Simulation summary

* HfZrO₄ (Pc), Mg–F defect pair (Mg_Hf–F_O), chemically ordered alloy: PBE0 (remark: the host may rearrange around F_O–Mg_Hf(+1); the host may rearrange around Mg_Hf(0)) pairing energy (energy released on pairing) for F_O¹⁺ + Mg_Hf⁰ → (F_O-Mg_Hf)¹⁺ 1.29 eV
* β-Si₃N₄ (P6₃/m), Pd interstitial defect (Pdᵢ): HSE double acceptor level (2-/1-) above E_v 5.19 eV, double acceptor level (2-/1-) below E_c 0.57 eV
* Zn3P2S8 (P-4n2), (111) surface, ending in 4 S over 3 Zn: r²SCAN E_surf 0.3 J/m²
* Au₄Ga (001) (Cmmm), top layer half a layer of Au, then Au₂Ga: r²SCAN workfunction 5.0 eV
* GaAlF₆ (R3̄), H interstitial defect (Hᵢ), Δμ at the growth limit of lowest defect ΔH_f: r2SCAN with HSE06 band edges defect formation enthalpy with the Fermi energy at midgap 0.92 eV
* Ca₂Hf₇O₁₆ (R3̄), Hf vacancy (V_Hf), on the 18f position with (x, y, z) = (0.0, 0.37, 0.89): r2SCAN with HSE06 band edges number of singly occupied orbitals in the +4 charge state 0.00, number of singly occupied orbitals in the +1 charge state 1, number of singly occupied orbitals in the 0 charge state 2, number of singly occupied orbitals in the -3 charge state 1, number of singly occupied orbitals in the -4 charge state 0.00
* cubic Sc₂O₃ (Ia3̄), O self-interstitial (Oᵢ): r2SCAN with HSE06 band edges number of singly occupied orbitals in the +2 charge state 0.00, number of singly occupied orbitals in the +1 charge state 1, number of singly occupied orbitals in the 0 charge state 0.00, number of singly occupied orbitals in the -2 charge state 0.00
* Si, Zn–Se defect pair (Zn_Si–Se_Si): r²SCAN donor level (0/1+) above E_v -0.07 eV
* BaNbSbO₆ (P3̄1c), O self-interstitial (Oᵢ): r2SCAN with HSE06 band edges full width at half maximum of the emission band at 300 K for hole capture at charge -2 0.70 eV
* Ag₂CuAsSe₄ (001) (I4̄), top layer half a layer of Se, then AgCu: r2SCAN+rVV10 workfunction 5.1 eV
* Ba₂GeS₄ (Pnma), S vacancy (V_S), Wyckoff position 4c at (0.19, 0.25, 0.41), growth conditions giving the defect its lowest formation energy: r2SCAN+rVV10 with HSE06 band edges (remark: further charges may be stable; The perfect crystal gains by a distortion that a defect or a carrier set off in another calculation, so it is probably unstable at 0 K, and these numbers are for the undistorted form; From another starting structure this defect rearranged the whole cell, so a lower form exists, its energies are upper limits, and its levels may be wrong) defect formation enthalpy with the Fermi energy at midgap 0.96 eV
* LiFe₆Ge₄ (101̄1) (R3̄m), top layer half a layer of Li, then FeGe: r²SCAN E_surf 1.3 J/m²
* ErZrSb (I4/mmm), (110) surface, ending in Zr over ErSb and, on the other side, ending in ErSb over Zr: r²SCAN γ_avg 1.24 J/m², mean tensile surface stress τ (in-plane average) 1.1 N/m
* LiGaSi₂O₆ clinopyroxene (C2/c), substitutional Nd impurity at the Li site (Nd_Li): HSE (remark: further charges may be stable; The perfect crystal gains by a distortion that a defect or a carrier set off in another calculation, so it is probably unstable at 0 K, and these numbers are for the undistorted form; 4f levels left out) double donor level (1+/2+) above E_v 5.67 eV, double donor level (1+/2+) below E_c 0.85 eV
* Ni0.25Fe0.75CO3 (R-3c), random alloy: r2SCAN+U formation enthalpy -1.6 eV atom⁻¹
* PbC₂O₄·2H₂O (100) (Pnma), top layer 2 O, then 2 H: r2SCAN+rVV10 change in distance of the outermost O atoms from the slab midplane on relaxation -0.40 Å